Computed values

Crystal & System & Method & Remark & Spin-up minus spin-down s-electron count in the atomic PAW sphere [electrons] & p contribution to the atom's net spin in its projector augmented-wave (PAW) sphere [electrons] & l = 2 spin population in the atom's PAW augmentation sphere [electrons] \\
\hline
a-InGaZnO$_{4}$ obtained at a quenching rate of 270 K ps⁻¹ & In atom (neighbours O at 2.08, 2.12, 2.21, 2.24, 2.28 and 2.31 Å; nearest metal In at 3.17 Å; 5.89 Å from the defect) at an O vacancy holding one H (charge 0; as H on metal; the missing O was bonded to 1 In, 1 Ga and 2 Zn; nearest metals Ga at 1.8 Å, Zn at 2.1 Å, In at 2.4 Å, Zn at 2.6 Å and Ga at 2.6 Å) & DFT (r2SCAN) & a learned potential made the glass; this form is never the stable one in HSE06 & 0.002 & 0.001 & 0.001 \\